r2SCAN-D4/SMD//B3LYP-D4 gives aqueous Si-N scission with OH⁻ as the etching species (SiF<sub>3</sub>-N(CH<sub>3</sub>)<sub>2</sub> cluster for SiCN) (microsolvated by 3 extra waters, 1 mol/L etchant, associative route) (remark: this method missed its lab check) a Gibbs energy change ΔG for forming the prereaction complex from the separated reactants at 25 °C of 32.0 kJ/mol, a relative Gibbs energy of TS1 (Si-O bond forming and H transfer, 25 °C, separated reactants taken as zero) of 40.7 kJ/mol, a relative Gibbs energy of intermediate 1 (adduct, 25 °C, separated reactants = 0) of -51.3 kJ/mol, a G(TS2) − G(separated reactants) for H transfer at 25 °C of -49.3 kJ/mol, a relative Gibbs energy of the adduct INT2 (25 °C, separated reactants as zero) of -64.4 kJ/mol and a ΔG‡ of TS3 (step with 2 H transfers) with respect to the separated reactants at 25 °C of -62.5 kJ/mol. r2SCAN+rVV10 gives the band of the bend of OH bonded to Hf and Si (one mode per cell) at the reacting site after the step O-H* + Hf(NEtMe)4 → O-Hf(NEtMe)3* + HNEtMe on α-cristobalite SiO2(101) with 4.9 single silanols per nm² (1.6 nm² cell) (remark: the product may have lower forms) a proportion of the band due to the named motion of 79 %. HSE06 gives Sn on Pb's site in rock-salt PbSe (Fm-3m) (with the pure elements as reservoirs) (remark: not checked against measurements) an energy of defect formation with the Fermi level at the gap centre of 0.43 eV, a favored charge state for the Fermi level at the gap center of 0.00 e and a defect formation energy at the valence band maximum (q = 0) of 0.43 eV. r2SCAN+rVV10 gives wurtzite AlN with Mg on 25% of the cation sites and Ta on 12.5% of the cation sites ((0001) film at -3% biaxial strain, one quasi-random Al30Mg12Ta6N48 cell, uniform polarization reversal through the layered hexagonal structure) (remark: this method missed its lab check; real films switch at far lower fields) an E<sub>c</sub>,int from the path's maximum slope, forward direction of 38.2 MV/cm and a homogeneous-switching coercive field from the path's steepest slope, backward of 36.3 MV/cm. HSE06 on r2SCAN geometries predicts that an O atom (bonded to 1 In, 1 Ga and 1 Zn; 2.99 Å from the defect) at interstitial H (charge +1; as a hydroxyl; nearest metals Ga at 2.4 Å, Zn at 2.5 Å, Ga at 3.1 Å, Ga at 3.2 Å and Ga at 3.3 Å) in amorphous In-Ga-Zn-O (In:Ga:Zn = 1:4:1) (remark: such values missed their lab check; a learned potential made the glass; includes a lasting rearrangement of the glass) has a C_Q(¹⁷O) of 4.41 MHz. harmonic transition-state theory on r2SCAN+rVV10//rev-vdW-DF2 gives the surface step MoOCl<sub>4</sub>* + SiCl<sub>3</sub>* → MoOCl<sub>3</sub>* + SiCl<sub>4</sub>* on the silicon-terminated (110) face of Mo<sub>5</sub>Si<sub>3</sub> (remark: the same calculation in rev-vdW-DF2 missed its lab check on barriers; the barrier may be too low, as DFT didn't follow the whole path; a much lower path may exist) a log10 of the forward rate constant in s⁻¹ at 200 °C, per site at unit coverages of -3.0, a log10 of the forward rate constant in s⁻¹ at 300 °C, per site at unit coverages of -0.3 and a log10 of the forward rate constant in s⁻¹ at 400 °C, per site at unit coverages of 1.6. HSE06-D3(BJ)//r2SCAN+rVV10 predicts that the reaction O-H* + HfCl4 → O-HfCl3* + HCl (first ligand exchange) on chlorinated α-Al2O3(0001), with 5.1 terminal Cl and 5.1 bridging OH per nm² (1.37 nm² cell) (remark: r2SCAN+rVV10 missed its lab check on barriers; includes a rearrangement after desorption) has an overall E<sub>a</sub> (max. rise from any state to a later state, incl. desorption) of 1.91 eV. r2SCAN+rVV10 gives a C atom (in C2H4; bonded to 2 H and C, and to Ir of the surface; one of 2 alike) of the adsorbed product of the step Et* → CH2=CH2* + H* (earlier: Et is adsorbed alone) on clean (111) surface of iridium (surface coverage 0.98 nm⁻²) (remark: the product may have lower forms) a C–H bond length of 1.09 Å, a length of the C–C bond of 1.49 Å, a r(C_ads–Ir_surf) of 2.13 Å and a vertical offset Δz from the highest non-H atom of the pre-adsorption surface of 2.2 Å. r²SCAN gives Zn-doped Ge (Fd-3m, 3.12 at.% substitutional Zn, 1.4×10²¹ cm⁻³) (periodic array of neutral dopants, at the undoped r2SCAN lattice, conduction band edge taken at L) (remark: not checked against measurements) a SOC correction to E<sub>V</sub> − E<sub>F</sub> in a rigid-band model of the pristine host at equal hole density of 0.094 eV. HISS predicts that a regular O atom (as a self-trapping site) near the interface of amorphous HfO2 on amorphous SiO2 (distance to interface 1 = 1.1 Å, in a-HfO<sub>2</sub>, Hf coordination number 2) (remark: one site in one model; the glass itself may hold the carrier; the same calculation in HSE06 missed its lab check) has a defect level (+2/0) above E<sub>V</sub> of a-HfO<sub>2</sub> of 0.78 eV. RPBE//rev-vdW-DF2 gives the elementary step HCN* → CH* + N* on the Si-terminated (10-12) surface of NbSi<sub>2</sub> at a preadsorbed Si coverage of 3.9 nm⁻² (lateral cell area: 1.53 nm²) (remark: the surface itself rearranges; an adsorbed state may be short-lived; the search may have missed a lower arrangement of the layer) a transition-state energy relative to the separately adsorbed products of 2.14 eV. rev-vdW-DF2//r2SCAN+rVV10 predicts that initially bare tetragonal SrTiO3(001), SrO-ended, after adsorbing 0.8 HCl per nm² (1.21 nm² cell) has a change in vacuum level on surface modification, aligned to the potential in the slab interior of 1.05 eV. r2SCAN-D4/SMD//B3LYP-D4 gives aqueous Ta-O scission with HF<sub>2</sub>⁻ as the etching species (TaO(OH)<sub>2</sub>-OTaO(OH)<sub>2</sub> cluster for Ta<sub>2</sub>O<sub>5</sub>) (no further explicit waters, etchant at 1 mol/L, a path on which the metal first binds the new group) (remark: this method missed its lab check; no saddle was found, so a constrained structure stands in for it; includes the metal's uptake of water; the metal may hold too few waters; with so few waters the separated reactants lie too high, so the etchant seems too reactive; forms with a further bridge, which can be much lower, were left out) a Gibbs free energy of TS3 (Ta-O bond cleavage) relative to the separated reactants at 25 °C of -65.9 kJ/mol. PBEsol predicts that the band of the Si-N stretch of NH2 bonded to Si (3 modes per cell) at the reacting site before the step N-H* + Mo(NtBu)2(NMe2)2 → N-Mo(NtBu)2(NMe2)* + HNMe2 on β-Si3N4(0001) with 6.0 NH2 and 6.0 NH per nm² (1.5 nm² cell) (remark: such values missed their lab check in r2SCAN+rVV10) has an intensity-weighted ⟨ν̃_harm⟩ of 827 1/cm. PBEsol ΔSCF on r2SCAN+rVV10 geometries predicts that a C atom (in C9H21O3Ti; bonded to H, O and 2 C; one of 3 alike) of the adsorbed product of the step O-H* + Ti(OiPr)4 → O-Ti(OiPr)3* + iPrOH on amorphous Ta<sub>2</sub>O<sub>5</sub> bearing 4.7 OH groups per square nanometer (surface coverage 0.79 nm⁻²) (remark: its lab check passed, but had no case like this; one small patch, and a learned potential made the glass; the surface is metastable, as it has a lower form; the product may have lower forms) has a C 1s BE (vs. E<sub>vac</sub> of the adsorbate-free surface, one-point calibration to experiment) of 291.02 eV. r2SCAN+rVV10 gives the band of the O-H stretch of weakly hydrogen-bonded OH bonded to two Zn (one mode per cell) at the reacting site after the step O-AlCl2* + H2O → O-AlCl(OH)* + HCl (earlier: AlCl3 monomer binds at O-H and loses Cl as HCl) on amorphous InGaZnO<sub>4</sub> slab bearing 6.9 OH per square nanometer of surface (A<sub>cell</sub> = 1.2 nm²) (remark: one small patch, and a learned potential made the glass; noisy force constants; the product may have lower forms) an axial component of the bond's Cartesian interatomic force constant of 47.9 eV/Å².